- Li2MgSi (#216): r2SCAN0 calculated width of the largest electronic gap close to EF 1.286 eV, calculated energy gap between occupied and unoccupied states 1.286 eV